Simulation summary

crystal	symmetry	functional	result
BiCuNiS3	P212121	r2SCAN	elastic constant (C44) 18.9 GPa; elastic constant (C55) 36.2 GPa; elastic constant (C66) 35.0 GPa
La5Ru3Ge2	I213	r2SCAN	elastic constant (C11) 122 GPa; elastic constant (C12) 57.5 GPa; elastic constant (C44) 20.0 GPa
ScGeTe3	P21/m	r²SCAN+rVV10	elastic constant (C44) 18.9 GPa; elastic constant (C55) 11.0 GPa; elastic constant (C66) 1.0 GPa; elastic constant (C15) -1.8 GPa; elastic constant (C25) -5.2 GPa; elastic constant (C35) 4.0 GPa
Nb4VNi4P4	I4/m	r2SCAN	elastic constant (C16) 0.1 GPa